We ran DD-r²SCAN on S_O in monoclinic InGaZnO4 in No. 10 (ordered cation sublattice, most stable configuration taken separately for each charge state) (remark: not checked against measurements) and found that its V_rel (q = 0) is 14.0 Å^3, its slope of the defect formation energy versus biaxial strain in the (001) plane (tensile positive) for charge state 0 is -17 meV/% and its strain derivative of the defect formation energy under uniaxial tension along [100], charge state 0 is -8 meV/%.